## amorphous HfO2 with 6.7 OH per nm², inhibitor layer of dichlorodimethylsilane (bound by SiMe2Cl2 + H* → SiC2H6Cl* + HCl), 1.19 nm² cell
optB88-vdW//r²SCAN+rVV10 results
remark: r2SCAN+rVV10 missed its lab check on layers' densities and losses; one patch of a glass that a learned potential made
ΔE per molecule added, θ = 0 → 0.8 nm⁻²: -0.69 eV